Task: estimate the DFT-LDA result for Fe₂Ni₄GeSi (P4/mmm) (+1% equibiaxial strain in (001)).
Answer: strain perpendicular to the (001) plane -1.386 %

Q: What does GGA-PBE give for Al2AsSb (P-4m2) (+2% biaxial strain in the (001) plane)?
A: The strain perpendicular to the (001) plane is -1.914 %.

Q: What does GGA-PBEsol give for YInN₂ (P4/mmm) (-1% equibiaxial strain in (001))?
A: The strain perpendicular to the (001) plane is 0.679 %.

Q: What does GGA-PBE give for Fe (I4/mmm) (+1% equibiaxial strain in (001))?
A: The strain perpendicular to the (001) plane is -0.789 %.

Task: estimate the GGA-PBEsol result for TiMoAl₆ (P4/mmm) (-2.4% equibiaxial strain in (001)).
Answer: strain perpendicular to the (001) plane 1.045 %

Q: What does GGA-PBEsol give for anatase TiO2 (I41/amd) (+0.75% biaxial strain in the (001) plane)?
A: The strain perpendicular to the (001) plane is -1.095 %.

Task: estimate the r2SCAN meta-GGA result for Cs2SnBrClI4 (I4mm) (+1.5% biaxial strain in the (001) plane).
Answer: strain perpendicular to the (001) plane -1.511 %

Task: estimate the GGA-PBE result for BaAg₂Se₂ (I4/mmm) (-1% equibiaxial strain in (001)).
Answer: strain perpendicular to the (001) plane 0.879 %

Task: estimate the GGA-PBEsol result for HfSn₃Se₈ (I-42m) (+0.75% equibiaxial strain in (001)).
Answer: strain perpendicular to the (001) plane -0.759 %

Task: estimate the DFT-LDA result for CaFCl (P4/nmm) (-0.75% equibiaxial strain in (001)).
Answer: strain perpendicular to the (001) plane 0.963 %

Task: estimate the GGA-PBE result for Ba₂TiSnO₆ (P4/mmm) (-0.75% equibiaxial strain in (001)).
Answer: strain perpendicular to the (001) plane 0.541 %

Q: What does GGA-PBE give for In₂GaSb₃ (I-4m2) (+2% equibiaxial strain in (001))?
A: The strain perpendicular to the (001) plane is -2.021 %.